When Si segregant at the Ti-terminated Mo(110)/TiN(111) coincidence interface (0.98 nm² of interface per solute atom, surface cell ratio 14:13, relative rotation 0.8°, residual TiN strain 0.2% / -2.7%) is calculated with PBEsol (remark: the same calculation in r2SCAN missed its lab check; an idealized interface, with no sites tried inside the TiN), the solute-induced change in the work of separation per solute atom in the Rice-Wang model, solute on the TiN side after fracture (negative = embrittling) is 0.58 eV.

We ran HSE06 on the O interstitial adjacent to O incorporated on the C sublattice in 4H-SiC in P63mc, #186 (4H polytype, charge +1, spin 1/2, on the hexagonal site of C, about Cs symmetry, nucleus: Si with 3 C at 1.87 to 1.89 Å, with the most spin) (remark: this charge is never the stable one; the isotropic part lacks core polarization) and found that its ²⁹Si A-tensor principal component of least magnitude is -409 MHz, its ²⁹Si principal hyperfine coupling constant (intermediate in magnitude) is -413 MHz and its largest-magnitude principal value of the ²⁹Si hyperfine tensor is -594 MHz.